When ZnO (wurtzite), Li content 16.7% and Ga content 16.7% of cation sites (relaxed lattice parameters and positions (zero stress), one Zn32Li8Ga8O48 SQS, no configurational averaging) is calculated with r²SCAN+rVV10, the mean Z*_⊥(Zn), perpendicular to c is 2.04 e, the mean Z*_∥(Zn), parallel to c is 2.09 e, the mean Z*_⊥(Li), perpendicular to c is 1.02 e, the mean Z*_∥(Li), parallel to c is 1.05 e, the mean Z*_⊥(Ga), perpendicular to c is 2.76 e and the mean Z*_∥(Ga), parallel to c is 2.85 e.